Computed values

Q: What does GGA-PBEsol give for Er-doped tetragonal (P42/nmc) Hf$_{0.5}$Zr$_{0.5}$O$_2$ with Er on 12.5% of cation sites and compensating vacancies on 3.12% of O sites (zero stress, one Hf$_{14}$Zr$_{14}$Er$_4$O$_{62}$ special quasirandom structure (SQS)) (remark: the same calculation in r2SCAN+rVV10 missed its lab check)?
A: The one third of the trace of the static dielectric tensor at fixed strain is 33.0, the minimum principal value of the static relative permittivity tensor at fixed strain is 27.1, the intermediate principal static dielectric constant (strain-clamped) is 34.8 and the maximum principal static dielectric constant, strain-clamped is 37.3.

Q: What does HISS give for a Ga vacancy near the interface of amorphous SiO2 on amorphous InGaZnO4 (model 2) (2.4 Å into the amorphous InGaZnO4 from interface 1) (remark: one site in one model; the defect moves or rebonds away from this site; includes a wider rearrangement of the stack; the same calculation in HSE06 missed its lab check)?
A: The thermodynamic transition level ε(+1/-1) relative to the valence band maximum of amorphous InGaZnO$_4$ is 2.34 eV and the thermodynamic transition level ε(-1/-3) relative to the valence band maximum of amorphous InGaZnO$_4$ is 2.40 eV.

Task: estimate the RPBE//r2SCAN+rVV10 result for the reaction Ge2H6(g) → GeH3* + GeH3* (dissociative adsorption; GeH3 goes to the Si atom and GeH3 to the Sb atom) at the two atoms of one dimer (bare Si and bare Sb) on otherwise hydrogen-covered silicon (001)-(2×1) surface (periodic surface cell, 2.36 nm²) (remark: not checked against measurements; other bonds change too; the surface rearranged as it relaxed).
Answer: reaction energy from separated reactants to product 0.19 eV

Q: What does r2SCAN+rVV10 give for a free-standing (111) film of 5 cation layers cut from monoclinic (P21/c) ZrO2 (with 1 HF taken up on each face per 49 Å² cell) (remark: not checked against measurements)?
A: The ECN of cation layer 1 from each surface, averaged over the two sides is 5.8, the ECN of cation layer 2 from each surface, averaged over the two sides is 6.6 and the ECN of cation layer 3 from each surface, averaged over the two sides is 6.7.

Task: estimate the HSE result for a N substitutional on O next to a vacant La site ($\mathrm{N_{O}}$–$\mathrm{Va_{La}}$) in A-La$_2$O$_3$ (charge +1, spin 1/2, on the O site with 4 La at a mean 2.39 Å, about C1 symmetry, nucleus: La with 6 O at 2.34 to 2.56 Å and 1 N at 3.26 Å, 3.26 Å from the atom with the most spin) (remark: the isotropic part lacks core polarization).
Answer: ¹³⁹La A-tensor principal component (smallest in magnitude) -1.52 MHz, intermediate-magnitude principal value of the HFC tensor A(¹³⁹La) -3.99 MHz and lanthanum-139 principal hyperfine constant A$_{zz}$ (largest in magnitude) -4.36 MHz

Task: estimate the r2SCAN+rVV10 result for the reaction HfCp(NMe2)3 → C11H22HfN3* + H* (by C-H scission; HfCp(NMe2)3 = (cyclopentadienyl)tris(dimethylamido)hafnium) at a full inhibitor layer of trimethylamine (bound by NMe3 → C3H8N* + ½ H2; 3.4 per nm²), less one molecule per cell, on bare W(110) slab (simulation cell cross-section 1.48 nm²).
Answer: partial charge of the reacting W atom at the transition state from Bader analysis 0.30 e, partial charge of the reacting C atom at the transition state from Bader analysis -0.33 e and partial charge of the reacting H atom at the transition state from Bader analysis -0.13 e

Task: estimate the dielectric-dependent range-separated hybrid r2SCAN result for Zn_Sn in a puckered SnSe single layer without substrate (remark: no stable state was found at the charge between them; an unsure charge correction; a charge is only barely stable; such values missed their lab check).
Answer: charge-state transition level (2+/0) referenced to the VBM 0.03 eV, charge-state transition level (2+/0) under the CBM 2.16 eV and (+2/0) charge transition level relative to the vacuum level -5.05 eV

Q: What does ωB97M-V with measured sublimation enthalpies give for the reaction Ir(CH2CHCHCH2)Cp(g) + 25/2 H2(g) → Ir(s) + 9 CH4(g) (remark: this method missed its lab check)?
A: The reaction enthalpy ΔH at T = 298 K is -10.22 eV.

Q: What does B2GP-PLYP-D3(BJ)//ωB97X-D3(BJ) give for the gas-phase dissociative electron attachment e⁻ + MoCl5(NHtBu) → MoCl4(NHtBu) + Cl⁻ (remark: not checked against measurements; the neutral has a lower form)?
A: The thermodynamic threshold energy at 0 K is -1.90 eV.

Q: What does rev-vdW-DF2 on r2SCAN+rVV10 geometries give for lone scandium adatom on suspended monolayer 1H-MoSe$_2$ with one Mo vacancy and its entire first Se coordination shell of six atoms also vacant (remark: the same calculation in r2SCAN+rVV10 missed its lab check; may not be converged; includes a lasting relaxation of the sheet; the empty opening is metastable)?
A: The saddle-point energy for passing through, measured from the free-atom limit is -6.70 eV and the transition-state energy of through-layer migration, adatom on the pristine layer as reference is -4.82 eV.

Task: estimate the ωB97M-V//ωB97X-D3(BJ) result for the reaction OsBr$_2$⁺(g) → OsBr⁺(g) + Br(g) (remark: not checked against measurements; includes a large, rough spin-orbit shift).
Answer: energy of dissociation at 0 K 2.76 eV

Task: estimate the r²SCAN result for an O atom (neighbours Zn at 1.86 Å (which has 4 O), In at 2.17 Å (6 O), Ga at 2.21 Å (5 O), In at 2.21 Å (5 O); 2.59 Å from the defect) at an O vacancy (charge +1; the missing O was bonded to 2 In and 2 Zn; nearest metals In at 1.8 Å, In at 2.1 Å, Zn at 2.2 Å, Zn at 2.3 Å and Ga at 3.4 Å) in underdense amorphous InGaZnO$_4$ of density 5.24 g/cm³ (remark: not checked against measurements; a learned potential made the glass; this form is never the stable one in HSE06).
Answer: isotropic hyperfine interaction constant of the ¹⁷O nucleus -35.7 MHz, ¹⁷O hyperfine principal value (smallest in magnitude) -27.1 MHz, principal ¹⁷O hyperfine coupling constant of intermediate magnitude -27.6 MHz and largest-magnitude ¹⁷O A-tensor principal component -52.4 MHz